DFT results

Crystal & Case & Method & Remark & Result \\
\hline
added oxygen atom in amorphous Ir45Ta55 & in one cell, at the most stable site, with nearby atoms Ta 2.10, Ta 2.12, Ta 2.12, Ta 2.29, Ta 2.34 Å away, without zero-point energy & r²SCAN & not checked against measurements; a learned potential made the glass & dissolution energy per atom from gaseous triplet O2 at the most stable site -4.01 eV \\
amorphous SiO2 with 4.1×10¹⁴ OH/cm² & reaction O-H* + Hf(NMe2)4 → O-Hf(NMe2)3* + HNMe2 (Hf(NMe2)4 = tetrakis(dimethylamido)hafnium) at a full inhibitor layer of dichlorodimethylsilane (bound by SiMe2Cl2 + H* → SiC2H6Cl* + HCl; 2.8 per nm²), 1.45 nm² cell & r2SCAN+rVV10 & not checked against measurements; one patch of a glass that a learned potential made; the slab has a lower form & ΔE, separated reactants → adsorbed products -1.33 eV; E(separated products) − E(separated reactants) -0.91 eV \\
monoclinic HfO2(-111) hydroxylated to 2.3 bridged and 2.3 terminal OH groups/nm² & surface Hf atom (bonded to 6 O, and to O of the adsorbate; 1.6 Å below the adsorbate-free surface's top heavy atom) beside intact adsorbed benzaldehyde, coverage 0.76 per nm² & r2SCAN+rVV10 & - & smallest bond length d(Hf–O) 2.05 Å; longest Hf-O bond distance 2.24 Å; d(Hf–O_ads) 2.28 Å \\
S at the fcc Ir Σ5 (310)[001] symmetric tilt GB & one solute atom per 0.94 nm² & PBEsol & the same calculation in r2SCAN missed its lab check & ΔE_seg for the most stable segregation site, bulk Ir substitutional reference (negative = attractive) -2.04 eV \\
polar orthorhombic HfO2 whose cation sites are 3.12% La and 3.12% Gd, with 1.56% of the O sites vacant to compensate & stress-free, one quasi-random Hf30LaGdO63 cell & r2SCAN+rVV10 & - & volume per cation 33.60 Å³; mean polar shift of the anions from ideal fluorite positions 0.282 Å \\
wz-GaN with a cation-site Nd concentration of 25% & stress-free, one quasi-random Ga36Nd12N48 cell, single domain & r²SCAN & not checked against measurements & elastic constant C11 235 GPa; elastic constant C12 115 GPa; elastic constant C13 105 GPa; elastic constant C33 255 GPa; elastic constant C44 60 GPa \\
AlN(10-10), with one OH on each top Al and one H on each top N & Si atom (in Cl3Si; bonded to 3 Cl, and to O of the surface) of reacted SiCl4 (split into Cl3Si (on O) and Cl (with no bond to the surface)), coverage 1.08 per nm² & PBEsol ΔSCF on r2SCAN+rVV10 geometries & not checked against measurements; the surface is metastable, as it has a lower form; other products may be lower & EB(Si 2p3/2) − EB(Si 2p3/2 of Si bonded to 4 Cl in gas-phase SiCl4) -2.44 eV \\
Ag(H2O)5+ + C3H4N2 = Ag(C3H4N2)(H2O)2+ + 3 H2O (in water) & ligand, in any protonation state: imidazole & ωB97M-V/SMD//B3LYP-D4 with no outer waters & this method missed its lab check; the method's mean absolute error on like measurements is 8.1 log units; a structure keeps a stray imaginary mode & log10 of the association constant at 25 °C 5.5; ΔG°_rxn(25 °C) -31.3 kJ mol⁻¹ \\
hydroxyl-terminated α-Al2O3(0001) at a bridging OH coverage of 15.3 nm⁻² & F atom (in F3Sn; bonded to Sn; accepting an H bond from O; one of 3 alike) of reacted SnF4 (split into F3HOSn (with OH from the slab, on O) and F (on Al)), coverage 0.73 per nm² & PBEsol ΔSCF on r2SCAN+rVV10 geometries & not checked against measurements; other products may be lower & F 1s binding energy shift relative to F bonded to Sn in gas-phase SnF4 -3.57 eV \\
amorphous indium gallium zinc oxide with an atomic ratio of In:Ga:Zn = 3:1:2 & O atom (of a hydroxyl; neighbours Zn at 1.94 Å (which has 4 O), In at 2.23 Å (6 O), Ga at 2.33 Å (5 O); H at 0.980 Å; 0.98 Å from the defect) at interstitial H (charge -1; as a hydroxyl; nearest metals Zn at 2.5 Å, Ga at 2.9 Å, In at 2.9 Å, Ga at 2.9 Å and In at 3.0 Å) & HSE06 on r2SCAN geometries & such values missed their lab check; a learned potential made the glass; it may ionize in a larger cell; metals trap two of the electrons, and in HSE06 such forms are almost never as stable as charge +1 & nuclear quadrupole coupling constant C_Q of ¹⁷O -5.44 MHz; electric-field-gradient (EFG) asymmetry η 0.55 \\
the gas-phase dissociative electron attachment e⁻ + PO(OH)2 → P(OH)2 + O⁻ & - & B2GP-PLYP-D3(BJ)//ωB97X-D3(BJ) & not checked against measurements & thermochemical threshold at 0 K 3.97 eV \\
rearranged bare β-Ga2O3(010) after 2-for-1 replacement of oxygen by chlorine (5.1 O replaced per nm²) & 1.37 nm² cell & r2SCAN+rVV10 & a rebuilt layer, which a real surface needn't reach & E_HOMO of the slab's top half (vs. vacuum level) -8.14 eV; conduction band edge of the slab's upper half on the absolute (vacuum) scale -4.40 eV \\
low-density a-InGaZnO4 model with ρ = 4.75 g·cm⁻³ & O atom (neighbours In at 2.07 Å (which has 5 O), In at 2.15 Å (6 O), In at 2.17 Å (4 O), In at 2.27 Å (6 O); 2.79 Å from the defect) at an O vacancy (charge +1; the missing O was bonded to 3 In; nearest metals In at 2.0 Å, In at 2.2 Å, In at 2.3 Å, Ga at 3.3 Å and Ga at 3.7 Å) & HSE06 on r2SCAN geometries & a learned potential made the glass; this form is never the stable one in HSE06 & s-like net spin within the atom's PAW radius 0.010 electrons; p-orbital spin population in the atom's PAW sphere 0.079 electrons \\
surface reaction Al(C2H5)3Br* + TiBr3* → Al(C2H5)2Br* + Ti(C2H5)Br3* on the Al-terminated γ-TiAl(110) surface & - & harmonic transition-state theory on RPBE//rev-vdW-DF2 & may include the slab's own magnetism & log10 of the forward rate constant in site⁻¹ s⁻¹ at 200 °C and unit coverages 4.0; log10 of the forward rate constant in site⁻¹ s⁻¹ at 300 °C and unit coverages 5.3; log10 of the forward rate constant in site⁻¹ s⁻¹ at 400 °C and unit coverages 6.2 \\
gas-phase HCl activation by PtCl2(CO) through oxidative addition to yield PtHCl3(CO) & - & ωB97X-D3(BJ) & - & S(products) − S(reactants) at 298 K and 1 bar -141.0 J/(mol K); ΔZPE of reaction 7.2 kJ mol⁻¹ \\
gaseous RhCl(CO) & name: carbonylchlororhodium & binary-encounter-Bethe (BEB) theory on Hartree-Fock orbitals with an ωB97M-V threshold & not checked against measurements; Hartree-Fock's electronic state may differ from DFT's; a ground state's spin is unsure & Maxwellian-averaged ionization rate coefficient at an electron temperature of 2 eV 3e-16 m³/s; Maxwellian-averaged ionization rate coefficient at an electron temperature of 3 eV 2.4e-15 m³/s; Maxwellian-averaged ionization rate coefficient at an electron temperature of 5 eV 1.5e-14 m³/s; Maxwellian-averaged ionization rate coefficient at an electron temperature of 10 eV 7.5e-14 m³/s \\